First-principles data

crystal & space group & case & observed & theory & remark & result \\
\hline
3C-SiC & - & +3% isotropic strain within the (111) plane & unstrained SiC (zincblende, F-43m): electron mass 0.31 m_e & PBEsol & - & electron effective mass 0.30 electron masses \\
orthorhombic Al$_2$Mg & Cmmm & - & - & PBEsol & doubtful: it includes the strain energy of another functional's geometry & energy relative to the I4/mmm order -7.418 meV/atom \\
monoclinic Bi$_2$AuAgK$_4$ & C2/m & -0.5% isotropic strain within the (100) plane & - & PBE & - & volume 36.4 Å³ per atom \\
hexagonal FeInZn$_2$O$_5$ & P6$_3$/mmc & - & - & PBE+U & - & largest spin moment on one atom 4.320 μB \\